compound & symmetry & method & enthalpy of formation [eV per atom] \\
\hline
Lu2Ni12P7 & P-6 & r²SCAN & -0.80 \\
InZnPt2 & P4/mmm, No. 123 & r²SCAN & -0.52 \\
Sn3Pb2BaTe6 & C2/m, No. 12 & r²SCAN+rVV10 & -0.62 \\
CoAu3(NH3)6(CN)6·2H2O & P-1 & r²SCAN+rVV10 & -0.25 \\